| formula | space group | method | ε′(633 nm) | imaginary part of the dielectric constant at a wavelength of 633 nm |
|---|---|---|---|---|
| cubic NNi2Ta4 | Fd-3m, no. 227 | r²SCAN | 7.0 | 24 |